DFT results

* γ-InSe in R3m, -2.4% uniaxial strain along [11-20]: HSE06+D3(BJ) calculated minimum direct band gap 1.320 eV [expt.: unstrained InSe (rhombohedral, R3m): smallest direct gap = 1.35 eV]
* InGa5BAs7 in R3m, -3% uniaxial strain along [0001]: HSE06 calculated minimum direct band gap 0.171 eV, strain energy per atom 10.06 meV atom⁻¹, longitudinal stress in uniaxial tension (+) or compression (−) -4.728 GPa
* AgCuSc2Se4 in Cm: r2SCAN calculated minimum direct band gap 1.176 eV
* PbH2CdO2Cl2 in P3m1: HSE06 calculated minimum direct band gap 4.415 eV